Calculated properties

We ran DFT (LDA) on a neutral vacant cesium site (Va_Cs) (next to 2 As, 4 Ca, 4 Cs and 4 P) in Ca2Cs2PAs (P4mm) (supercell of 48 atoms) (remark: doubtful) and found that its total spin magnetic moment of the cell is 0.007 μB and its maximum site-projected spin moment is 0.001 μB.

We ran DFT-r2SCAN on a zinc dopant on an aluminum site (Zn_Al) (site 2 of 2) in Al4BaO7 (C2/c) (on 1 of 8 sublattice sites) and found that its total spin magnetic moment of the cell is 1 μB and its maximum site-projected spin moment is 0.215 μB.

We ran BEEF-vdW on a tantalum dopant on a zinc site (Ta_Zn) in zincblende zinc sulfide (F-43m) (on 1 of 27 sublattice sites) (remark: doubtful: the moment doesn't fit the electron count, so bands are partly filled on this k-mesh) and found that its total spin magnetic moment of the cell is 1.437 μB and its maximum site-projected spin moment is 0.866 μB.

When a neutral vacant bromine site (Va_Br) (site 4 of 4) in ferroelectric α-potassium tetrabromozincate (supercell of 28 atoms) is calculated with DFT-PBEsol, the total spin magnetic moment of the cell is 0.999 μB and the maximum site-projected spin moment is 0.239 μB.

When a nitrogen dopant on an oxygen site (N_O) (site 2 of 2) in VMg5O6 (C2/m) (on 1 of 18 sublattice sites) is calculated with r²SCAN+D3(BJ), the total spin magnetic moment of the cell is 8 μB and the maximum site-projected spin moment is 2.351 μB.

When Zn substituting for Si (site 2 of 3) in La2VPt3Si4 (P-4m2) (1 in 16) is calculated with v2-sregTM (remark: doubtful), the total spin magnetic moment of the cell is 7.287 μB.

When C substituting for N in VNCl4 (P-1) (1 in 6) is calculated with optB88-vdW, the total spin magnetic moment of the cell is 1 μB and the maximum site-projected spin moment is 0.497 μB.

When a neutral vacant oxygen site (Va_O) (site 2 of 3) in CoCaS2O8 (C2/m) (supercell of 36 atoms) is calculated with r²SCAN+rVV10, the total spin magnetic moment of the cell is 9 μB and the maximum site-projected spin moment is 2.653 μB.

When a nitrogen dopant on an oxygen site (N_O) (site 1 of 2) in TaCa2Na3O6 (Fddd) (on 1 of 12 sublattice sites) is calculated with DFT-PBEsol, the total spin magnetic moment of the cell is 1 μB and the maximum site-projected spin moment is 0.630 μB.

When a lead dopant on an aluminum site (Pb_Al) (next to 3 C) in Al6C3N2 (R-3m) (on 1 of 18 sublattice sites) is calculated with TM (remark: doubtful: the moment doesn't fit the electron count, so bands are partly filled on this k-mesh), the total spin magnetic moment of the cell is 0.625 μB and the maximum site-projected spin moment is 0.009 μB.

When a neutral vacant bromine site (Va_Br) in a sheet of H3OBr (supercell of 35 atoms) is calculated with DFT-r2SCAN, the total spin magnetic moment of the cell is 1 μB and the maximum site-projected spin moment is 0.036 μB.

We ran r²SCAN+D4 on a neutral H interstitial in CsRbAuP (P21/m) (32-atom cell) (remark: doubtful) and found that its total spin magnetic moment of the cell is 0.447 μB and its maximum site-projected spin moment is 0.018 μB.

We ran r²SCAN+rVV10 on a zinc dopant on an indium site (Zn_In) in a sheet of GaInTe2 (on 1 of 9 sublattice sites) (remark: doubtful: the moment doesn't fit the electron count, so bands are partly filled on this k-mesh) and found that its total spin magnetic moment of the cell is 0.504 μB and its maximum site-projected spin moment is 0.049 μB.

When the neutral hydrogen interstitial (H_i) in BiFeBa2O6 (I4/mmm) (supercell of 30 atoms) is calculated with DFT-HSE06 (remark: not the ground state), the total spin magnetic moment of the cell is 12.41 μB and the maximum site-projected spin moment is 3.744 μB.

When a neutral vacant strontium site (Va_Sr) in SrBaPBr (R3m) (supercell of 28 atoms) is calculated with MS0, the total spin magnetic moment of the cell is 1.999 μB and the maximum site-projected spin moment is 0.236 μB.

We ran N12 on a silver dopant on a platinum site (Ag_Pt) in PtN2O2 (R-3m) (on 1 of 7 sublattice sites) and found that its total spin magnetic moment of the cell is 3.003 μB and its maximum site-projected spin moment is 0.585 μB.